Q: What does r2SCAN give for the (001) surface of YPt2B2C (I4/mmm) (ending in half a plane of Pt over B)?
A: The shift of the outer Pt atoms toward the vacuum, relative to the slab midplane is -0.24 Å.

Task: estimate the r2SCAN+U result for CoLa3O6 (110) (Cmc2_1, orthorhombic) (O-terminated, with La, O and Co beneath).
Answer: shift of the outer O atoms toward the vacuum, relative to the slab midplane -0.30 Å